Relaxed structures from a DFT study of one impact of a neutral 50 eV Ar atom on Si(100)-(2×1), with one F on each dimer atom; on a line that passes 0.63 Å from F 1.5 Å above the top and 1.83 Å from F 1.5 Å above the top

They can include metastable forms, forms that only their symmetry keeps from distorting, and reference structures, such as a clean host or a free molecule. Many lattices were held, and may come from another functional. Learned potentials proposed many of the starting structures, and made any amorphous part.

A slab after an impact (15 F, 32 H and 143 Si atoms, net moment 1 μB), relaxed in r2SCAN with the first 64 atoms held:
190
Lattice="10.8715 10.8715 0 -10.8715 10.8715 0 0 0 27.2" pbc="T T F"
H 0.805 0.805 2.004
H 1.912 1.912 2.004
H -1.914 3.522 2
H 3.523 3.523 2.004
H -0.804 4.632 2
H 4.63 4.63 2.004
H -4.63 6.241 2.004
H 0.804 6.24 2
H 6.241 6.241 2.004
H -3.523 7.348 2.004
H 1.914 7.35 2
H 7.348 7.348 2.004
H -7.35 8.957 2
H -1.912 8.959 2.004
H 3.522 8.957 2
H 8.959 8.959 2.004
H -6.24 10.068 2
H -0.806 10.066 2.004
H 4.632 10.068 2
H 10.066 10.066 2.004
H -4.632 11.675 2
H 0.805 11.677 2.004
H 6.24 11.675 2
H -3.522 12.786 2
H 1.912 12.784 2.004
H 7.35 12.786 2
H -1.914 14.393 2
H 3.523 14.395 2.004
H -0.804 15.503 2
H 4.63 15.502 2.004
H 0.804 17.111 2
H 1.914 18.221 2
Si 0 0 2.927
Si -2.718 2.718 2.927
Si 2.718 2.718 2.927
Si -5.436 5.436 2.927
Si 0 5.436 2.927
Si 5.436 5.436 2.927
Si -8.154 8.154 2.927
Si -2.718 8.154 2.927
Si 2.718 8.154 2.927
Si 8.154 8.154 2.927
Si -5.436 10.872 2.927
Si 0 10.872 2.927
Si 5.436 10.872 2.927
Si -2.718 13.589 2.927
Si 2.718 13.589 2.927
Si 0 16.307 2.927
Si -1.359 1.359 4.286
Si -4.077 4.077 4.286
Si 1.359 4.077 4.286
Si -6.795 6.795 4.286
Si -1.359 6.795 4.286
Si 4.077 6.795 4.286
Si -9.513 9.513 4.286
Si -4.077 9.513 4.286
Si 1.359 9.513 4.286
Si 6.795 9.513 4.286
Si -6.795 12.231 4.286
Si -1.359 12.231 4.286
Si 4.077 12.231 4.286
Si -4.077 14.948 4.286
Si 1.359 14.948 4.286
Si -1.359 17.666 4.286
Si 0.04 2.692 5.627
Si -2.73 5.437 5.627
Si -0.007 8.16 5.636
Si 8.174 10.834 5.63
Si -8.14 10.859 5.625
Si 2.712 10.879 5.636
Si -5.441 13.595 5.632
Si 5.435 13.598 5.629
Si -2.724 16.313 5.633
Si 0.006 19.015 5.629
Si 2.705 5.446 5.662
Si -5.433 8.151 5.655
Si 5.425 8.168 5.662
Si -2.725 10.878 5.653
Si -0.004 13.598 5.651
Si 2.717 16.303 5.653
Si -1.312 4.11 6.929
Si 6.763 12.18 6.942
Si -4.061 6.79 7.017
Si 1.328 6.821 7.018
Si -6.8 9.52 7.01
Si -1.357 9.509 7.003
Si 4.053 9.547 7.02
Si -9.474 12.199 6.995
Si -4.099 12.247 7.002
Si 1.36 12.226 7.002
Si -6.792 14.943 6.998
Si 4.069 14.92 7.012
Si -1.372 14.97 7
Si -4.079 17.659 6.999
Si 1.347 17.672 7.009
Si -1.341 20.346 7.004
Si -2.426 2.433 8.071
Si -2.751 13.627 8.348
Si 0.099 21.64 8.338
Si 5.43 5.434 8.36
Si -0.054 5.469 8.38
Si -2.713 8.155 8.374
Si 2.675 8.198 8.379
Si -5.477 10.915 8.373
Si 0.004 10.868 8.362
Si 5.406 10.913 8.397
Si -8.138 13.572 8.352
Si 2.717 13.568 8.383
Si -0.041 16.346 8.376
Si 5.385 16.336 8.354
Si -2.716 19.006 8.362
Si 2.693 19.046 8.367
F 7.565 14.175 9.331
Si 1.318 4.057 9.616
Si -1.387 12.241 9.648
Si -1.222 1.261 9.657
Si 4.046 6.806 9.664
Si -4.104 9.53 9.66
Si 6.775 9.508 9.656
Si 1.338 14.961 9.662
Si 4.04 17.69 9.701
Si -1.403 6.816 9.815
Si -9.478 9.494 9.815
Si 1.336 9.546 9.804
Si -6.826 12.243 9.806
Si 4.053 12.254 9.834
Si -4.085 14.975 9.764
Si -1.391 17.68 9.808
Si 6.441 15.271 10.141
Si 2.641 5.41 10.947
Si 8.143 10.887 10.941
Si 0.04 2.71 11.016
Si 5.421 8.143 11.003
Si -5.467 8.196 11.017
Si -2.752 10.893 10.991
Si -0.031 13.602 10.978
Si 2.679 16.31 11.027
Si -0.018 8.179 11.19
Si 2.713 10.863 11.226
Si -8.234 10.951 11.214
Si -5.461 13.638 11.158
Si -2.777 16.333 11.195
Si -0.033 19.055 11.179
Si -2.783 5.569 11.313
Si 5.298 13.615 11.351
Si 4.204 4.412 12.306
Si -1.368 4.015 12.394
Si 1.423 6.756 12.413
Si -6.802 9.522 12.439
Si 9.467 9.636 12.443
Si -4.068 12.224 12.439
Si 6.852 12.182 12.44
Si -1.359 14.907 12.43
Si 6.645 6.804 12.497
Si 4.116 9.418 12.495
Si -1.455 9.585 12.47
Si 1.278 12.308 12.453
Si 1.356 17.639 12.455
Si 1.454 1.629 12.559
Si -4.188 6.962 12.578
Si 3.915 15.046 12.61
Si -0.413 0.605 13.609
Si -2.21 2.218 13.635
Si 7.654 8.65 13.626
Si 5.943 10.362 13.63
Si -0.529 11.394 13.638
Si -2.245 13.095 13.636
Si 0.403 15.848 13.649
Si 3.147 18.591 13.646
Si 0.09 5.315 13.673
Si -6.011 6.024 13.736
Si 3.262 7.537 13.669
Si -3.279 8.784 13.736
Si -5.017 10.455 13.651
Si 2.073 14.121 13.73
Si 4.964 5.847 13.95
F -0.829 6.257 14.615
F -0.166 0.181 15.144
F 2.709 7.939 15.134
F 8.048 8.32 15.149
F 5.607 10.787 15.148
F -0.008 16.25 15.149
F -2.595 2.601 15.15
F -5.45 10.852 15.15
F -0.15 11.03 15.158
F -2.614 13.442 15.161
F 2.736 18.964 15.154
F -5.649 5.736 15.277
F -2.946 8.493 15.28
F 2.331 13.723 15.268

A free molecule (1 F and 1 Si atoms, net moment 1 μB), relaxed in r2SCAN:
2
pbc="F F F"
Si -0.351 -0.707 -0.165
F 0.351 0.707 0.165
